Simulation summary

HoNi2P2 (holmium nickel phosphide) in I4/mmm; DFT (r2SCAN); imaginary dielectric function ε<sub>2</sub> (interband only) at 3 eV 12; imaginary dielectric function ε<sub>2</sub> (interband only) at 5 eV 7.6
rhombohedral AlGaLa<sub>4</sub>Zn<sub>2</sub> in R-3m; DFT (r2SCAN); imaginary dielectric function ε<sub>2</sub> (interband only) at 0.5 eV 63; imaginary dielectric function ε<sub>2</sub> (interband only) at 0.75 eV 36; imaginary dielectric function ε<sub>2</sub> (interband only) at 1 eV 36; imaginary dielectric function ε<sub>2</sub> (interband only) at 1.25 eV 39; imaginary dielectric function ε<sub>2</sub> (interband only) at 1.5 eV 34; imaginary dielectric function ε<sub>2</sub> (interband only) at 2 eV 24
monoclinic AgGa<sub>2</sub>Sc<sub>2</sub> in C2/m; DFT (r2SCAN); imaginary dielectric function ε<sub>2</sub> (interband only) at 0.5 eV 76; imaginary dielectric function ε<sub>2</sub> (interband only) at 0.75 eV 46; imaginary dielectric function ε<sub>2</sub> (interband only) at 1 eV 33; imaginary dielectric function ε<sub>2</sub> (interband only) at 1.25 eV 30; imaginary dielectric function ε<sub>2</sub> (interband only) at 1.5 eV 20; imaginary dielectric function ε<sub>2</sub> (interband only) at 2 eV 13
tetragonal Np<sub>2</sub>Se<sub>5</sub> in P4<sub>2</sub>/nmc; DFT (r2SCAN); imaginary dielectric function ε<sub>2</sub> (interband only) at 0.5 eV 25; imaginary dielectric function ε<sub>2</sub> (interband only) at 0.75 eV 14; imaginary dielectric function ε<sub>2</sub> (interband only) at 1 eV 14; imaginary dielectric function ε<sub>2</sub> (interband only) at 1.25 eV 12; imaginary dielectric function ε<sub>2</sub> (interband only) at 1.5 eV 7.9; imaginary dielectric function ε<sub>2</sub> (interband only) at 2 eV 3.7
tetragonal Ge<sub>2</sub>InNi<sub>9</sub> in P4/mmm; DFT (r2SCAN); imaginary dielectric function ε<sub>2</sub> (interband only) at 3 eV 9.0; imaginary dielectric function ε<sub>2</sub> (interband only) at 5 eV 8.6
MgIn2Ga6 in P6/mmm; DFT (r2SCAN); imaginary dielectric function ε<sub>2</sub> (interband only) at 3 eV 12; imaginary dielectric function ε<sub>2</sub> (interband only) at 5 eV 2.9
Ta4Nb5W in P4/mmm; DFT (r2SCAN); imaginary dielectric function ε<sub>2</sub> (interband only) at 0.5 eV 34; imaginary dielectric function ε<sub>2</sub> (interband only) at 0.75 eV 13; imaginary dielectric function ε<sub>2</sub> (interband only) at 1 eV 8.7; imaginary dielectric function ε<sub>2</sub> (interband only) at 1.25 eV 8.9; imaginary dielectric function ε<sub>2</sub> (interband only) at 1.5 eV 10; imaginary dielectric function ε<sub>2</sub> (interband only) at 2 eV 14
tetragonal Ni<sub>5</sub>TeZn in P4/mmm; DFT (r2SCAN); imaginary dielectric function ε<sub>2</sub> (interband only) at 3 eV 9.4; imaginary dielectric function ε<sub>2</sub> (interband only) at 5 eV 7.1